Simulation summary

Sr2CaZn2P4 in C2/m by r2SCAN meta-GGA → volume 22.0 Å³/atom